crystal  space group  case  method  remark  result
CsLiB2C14 (0001)  P-6m2, hexagonal  -  r²SCAN  may be polar  surface energy per unit area 0.51 J/m^2
Li4FeCoN2  P-3m1, trigonal  -  r²SCAN, with faces that a learned potential relaxed and DFT didn't  -  nanoparticle formation energy ΔE_f at a size of 5 nm, using slab models relaxed only with a machine-learned interatomic potential -0.303 eV atom⁻¹
Cs2Rb2CaIn2As4  Pccm, orthorhombic  -  r²SCAN+rVV10  -  shear modulus 8 GPa; modulus of elasticity 20 GPa
BeZnSi2As4  Pc  (010) surface  the study of adsorption in HSE06+D4 (starting from r²SCAN's structures)  -  CO adsorption energy (HSE06+D4) -0.43 eV